Simulation summary

When Mn on Si's site in Si2N2O (Cmc21) (in its lowest form at each charge) is calculated with DFT-r2SCAN (remark: the supercell may bias an open shell's anisotropy; not checked against measurements), the rate of change of the formation energy with equibiaxial tensile strain in (001), charge -1, Fermi level at the top of the valence band is -180 meV/% and the dE_f/dε (uniaxial stress ∥ [100], tensile ε > 0, q = -1, EF = E_VBM) is -81 meV/%.

When the aqueous conversion of [Hf(CH3O3S)(OH)3(H2O)2] (distorted octahedral, singlet, ligand bound by 1 sulfuryl O) to [Hf(CH3O3S)(OH)3(H2O)3] (capped octahedral, singlet, ligand bound by 1 sulfuryl O) (balanced by liquid water; ligand, in any protonation state: methanesulfonate) is calculated with PBE0-D3(BJ)/SMD//B3LYP-D4 with no outer waters (remark: not checked against measurements), the ΔG° at 25 °C is 29.4 kJ mol⁻¹.

We ran DFT-r2SCAN on Ag at the Σ11 (332)[1-10] symmetric tilt grain boundary in fcc Cu (0.83 solute atoms per nm²) (remark: this method missed its lab check) and found that its E_seg at the most stable site (reference: most stable site in bulk Cu, negative = bound) is -0.47 eV.

When Co diffusing interstitially in NbB2 (No. 191) is calculated with DFT-r2SCAN, the q_Bader(Co) at the transition state is -0.40 e, the Co magnetic moment at the saddle point is 0.0 μB, the V_rel (saddle point) is 16.4 Å^3, the shortest Co–B separation in the transition-state geometry is 1.92 angstrom and the shortest Co–Nb separation in the transition-state geometry is 2.06 angstrom.

When the fourth intermediate in the aqueous cleavage of the Si-N bond of Si(NH2)3-NHSiF3 (a cluster model of silicon nitride) by acid hydrolysis with H3O⁺ (3 further explicit waters, etchant at 1 mol/L, associative path; at this point: adduct) is calculated with B3LYP-D4/C-PCM, the Si–N_LG distance (LG: leaving group) is 1.809 angstrom.

We ran r2SCAN+rVV10 on SF6 adsorbed on monolayer WSe2 (freestanding) (not dissociated, surface concentration 0.66E14 cm-2) and found that its substrate deformation energy E_def,sub is 0.00 eV, its E_def(adsorbate) is 0.00 eV, its adsorbate-surface interaction energy E_int at the adsorbed geometry is -0.22 eV and its ΔEc,nl on adsorption (nonlocal dispersion term) is -0.18 eV.

We ran B3LYP-D4/C-PCM with no outer waters on [RuF2(H2O)4]+ (solvent: water) (octahedral structure, 2S + 1 = 2) and found that its harmonic frequency of the highest-energy normal mode is 3792 cm^-1.

We ran r2SCAN ΔSCF on r2SCAN+rVV10 geometries on a C atom (in C4H10AlO; bonded to 3 H and C; one of 2 alike) of reacted AlMe2(OiPr) (split into C4H10AlO (on Ru) and CH4 (with H from the slab, with no bond to the surface)) on Ru(0001) with 1 ML of H in fcc sites (surface concentration Γ = 0.99 nm⁻²) (remark: not checked against measurements; other products may be lower) and found that its initial-state part of the C 1s shift (relative to C bonded to 3 H and C in gaseous AlMe2(OiPr), after adding the adsorbate-free surface's work function) is 0.84 eV.

We ran r2SCAN on HSE06 geometries on Vac_In in InGaZnO4 (No. 10) (Ga and Zn ordered in rows, charge -2, spin 1/2, on the In site with 6 O at a mean 2.19 Å, about Cs symmetry, nucleus: Ga with 5 O at 1.87 to 2.17 Å, 4.8 Å from the atom with the most spin, mean of 2 alike) (remark: the isotropic part lacks core polarization; in a test radical the isotropic part was over 25% off the all-electron value) and found that its ⁶⁹Ga isotropic hyperfine coupling is -7.28 MHz and its Ga-69 dipolar hyperfine constant A_dip (A∥ = A_iso + 2A_dip) is 0.30 MHz.

We ran ωB97M-V//PBE0-D3(BJ) on the gas-phase reaction ZrF4(OMe2) → ZrF4 + Me2O (remark: not checked against measurements) and found that its enthalpy of bond dissociation at 298 K is 83.4 kJ mol⁻¹, its ΔGr at 298 K and 1 bar is 42 kJ mol⁻¹, its ΔGr at 500 K and 1 bar is 11 kJ mol⁻¹ and its ΔGr at 700 K and 1 bar is -18 kJ mol⁻¹.

When the reaction O-H* + Mo(C6H6)2 → O-Mo(C6H6)(C6H6·H)* at a full inhibitor layer of acetic acid (bound by AcOH + OH* → C2H3O2* + H2O; 3.4 per nm²), less one molecule per cell, on a-SiO2 (4.1 OH/nm²) (1.45 nm² supercell) is calculated with HSE06-D3(BJ)//r2SCAN+rVV10 (remark: not checked against measurements; an unconfirmed saddle; one patch of a glass that a learned potential made; the slab has a lower form), the activation barrier relative to the adsorbed state is 1.86 eV.

We ran r2SCAN+rVV10 on initially clean Ge(100)-p(2×2) with buckled dimers after adsorption of 6.3 HF molecules per nm² (1.28 nm² surface cell) (remark: a rebuilt layer, which a real surface needn't reach) and found that its avg. Bader partial charge, added F on 1 Ge is -0.74 e and its mean bonded F-Ge interatomic distance, added F attached to 1 Ge is 1.767 angstrom.

We ran RPBE at r2SCAN's lattice on a vacancy of O next to interstitial H in alpha-Al2O3 (R-3c) (charge -3, C1 symmetry) and found that its minimum H-Al bond distance at the defect site is 1.601 angstrom.

When Zn_i in CuAu-ordered Ga0.5Al0.5As (No. 115) (atomically ordered alloy) is calculated with DFT-HSE06 (remark: a lower state may be missing; a charge may not be stable; this method missed its lab check on levels), the ZPL for capture of a valence-band hole (initial charge state +1) is 1.09 eV, the lattice reorganization energy λ (h⁺ capture, initial q = +1) is 0.14 eV, the mean energy of the phonons coupled to hole capture by a centre of charge +1 is 32 meV, the lower bound on the Huang–Rhys factor S for hole capture in charge state +1 is 4.3, the ΔEb (classical, nonradiative hole capture, q = +1) is 1.66 eV and the luminescence peak if a centre of charge +1 captures a hole radiatively is 0.96 eV.

When Si_Cu in Cu2O (No. 224) is calculated with DFT-r2SCAN, the shortest Si–O bond length, q = +1 is 1.70 angstrom and the magnitude of the Si displacement from its lattice site for defect charge +1 is 0.82 angstrom.

When Ni_Si in 3C-SiC is calculated with r2SCAN with HSE06 band edges (remark: less sure for a partly filled d or f shell; this method missed its lab check), the E(+2/+1) - E_VBM is 0.47 eV, the E_CBM - E(+2/+1) is 1.76 eV, the E(+1/0) - E_VBM is 0.90 eV, the E_CBM - E(+1/0) is 1.33 eV, the E(0/-1) - E_VBM is 1.35 eV and the E_CBM - E(0/-1) is 0.88 eV.

When the reaction InHCl(g) + e⁻ → InH⁺(g) + Cl(g) + 2e⁻ is calculated with r2SCAN-D4//ωB97X-D3(BJ) (remark: not checked against measurements), the 0 K thermochemical limit for the reaction is 10.81 eV.

We ran r2SCAN+rVV10 on the reaction O-H* + HfCpCl3 → O-Hf(C5H5)Cl2* + HCl (HfCpCl3 = trichloro(cyclopentadienyl)hafnium) on amorphous WO3 slab with a surface OH density of 4.1 per nm², modeling the native oxide on tungsten (1.46 nm² supercell) (remark: one patch of a glass that a learned potential made) and found that its Bader charge of the reacting O atom at the transition state is -1.13 e, its Bader charge of the reacting H atom at the transition state is 0.45 e, its Bader charge of the reacting Hf atom at the transition state is 2.42 e and its Bader charge of the reacting Cl atom at the transition state is -0.47 e.

When the gas-phase dissociative electron attachment e⁻ + Zr(OH) → Zr + OH⁻ is calculated with r2SCAN-D4//ωB97X-D3(BJ) (remark: not checked against measurements; an atom's spin-orbit lowering may be too small), the 0 K thermochemical limit for the reaction is 3.57 eV.

When the gas-phase dissociation Hf(OMe)2 → Hf(OMe) + OCH3 is calculated with B2GP-PLYP-D3(BJ)//ωB97X-D3(BJ) (remark: not checked against measurements), the ΔE_diss(0 K) is 5.30 eV.

We ran HSE06 (relaxed in HSE06) on the Cl_O defect in a-Ga-Zn-O (Ga/Zn = 2/1) (O site, originally CN = 3 with r(O–Ga) = 1.84, 1.86, 1.87 Å, EC − EF = 0, w.r.t. ½Cl2 and ½O2) (remark: a learned potential made the glass; not checked against measurements; one site in one model) and found that its E^f (q = +1) is 3.73 eV.

When gaseous MoCp2F2 (name: bis(cyclopentadienyl)difluoromolybdenum) is calculated with ωB97X-D3(BJ), the net Hirshfeld charge on the Mo atom is 0.60 e, the Hirshfeld (stockholder) charge per cyclopentadienyl fragment is 0.05 e and the Hirshfeld net atomic charge on each fluorine is -0.35 e.

We ran DFT-PBEsol on the D022 Al3Nb(112) / 7 atomic planes of Ta-terminated rock-salt TaN(111) / D022 Al3Nb(112) junction (stacking sequence from the bottom, 3:10:3 surface-cell match, coherency strain at most 1.4%, relative azimuthal rotation of close-packed rows between neighbours 28° then 28°, untwinned leads of identical orientation) (remark: the same calculation in r2SCAN missed its lab check; an idealized interface; a lower structure may exist) and found that its work of adhesion between TaN and upper Al3Nb is 4.18 J m-2.

When Al on Hf's site next to F on O's site in monoclinic HfO2 (P21/c) (charge +1, spin 1/2, on the O site with 3 Hf at a mean 2.08 Å, about C1 symmetry, nucleus: O with 3 Hf at 2.12 to 2.21 Å and 1 O at 2.40 Å, with the most spin) is calculated with r2SCAN on HSE06 geometries (remark: a lower, rearranged state exists), the e²qQ/h for ¹⁷O is -9.96 MHz and the Voronoi atomic spin population ρ is 0.630 electrons.